orthorhombic Mg3Cs2Te4 (No. 72) by r2SCAN+rVV10 => shortest Mg–Te bond length 2.78 Å, shortest Cs–Te bond length 3.93 Å